Y6MgAg5 (Immm); DFT-r2SCAN; Y–Ag nearest-neighbor distance: 3.07 Å; Y–Mg nearest-neighbor distance: 3.20 Å
Na2SrPbCl6 (R3); r2SCAN+rVV10; Na–Cl nearest-neighbor distance: 2.72 Å; Sr–Cl nearest-neighbor distance: 2.87 Å; Pb–Cl nearest-neighbor distance: 2.89 Å
Y2FeRhGa4 (Amm2); DFT-r2SCAN; nearest-neighbour Ga–Ga distance: 2.50 Å; Fe–Ga nearest-neighbor distance: 2.56 Å; Rh–Ga nearest-neighbor distance: 2.61 Å; Y–Rh nearest-neighbor distance: 2.92 Å; Y–Fe nearest-neighbor distance: 2.96 Å
Pd3HgH (Pm-3m); DFT-r2SCAN; Pd–H nearest-neighbor distance: 2.03 Å; Pd–Hg nearest-neighbor distance: 2.87 Å